First-principles data

Compound & System & Theory & Remark & Result \\
\hline
Si(100)-(2×1):F with F–Si–Si–F dimers & surface Si atom (bonded to F and 2 Si, and to O of the adsorbate; 1.4 Å below the adsorbate-free surface's top heavy atom) beside reacted acetic acid (inserted into a surface Si-Si bond), coverage 0.85 per nm² & HSE06 ΔSCF on r²SCAN+rVV10 geometries & other products may be lower & Si 2p3/2 XPS binding energy referred to the vacuum level of the surface before adsorption and calibrated to a single measured peak 107.54 eV; Si 2p3/2 core-level shift with respect to the substrate line 1.82 eV \\
amorphous phase of In-Ga-Zn-O with 1:3:6 cation stoichiometry & Ga atom (bonded to 4 O; 3.88 Å from the defect) at an O vacancy (charge +2; the missing O was bonded to 1 In and 3 Zn; nearest metals Zn at 2.2 Å, In at 2.4 Å, Zn at 2.8 Å, Ga at 3.0 Å and Zn at 3.0 Å) & HSE06 on r²SCAN geometries & such values missed their lab check; a learned potential made the glass & C_Q(⁷¹Ga) -9.9 MHz \\